crystal; system; method; remark; relative energy with respect to the average oxygen site, charge +2 [eV]
V_O in low-density a-InGaZnO4 (4.75 g/cm³); averaged over all O with 1 Ga and 3 Zn nearest neighbours; r2SCAN meta-GGA; "a learned potential made the glass; not checked against measurements"; 0.10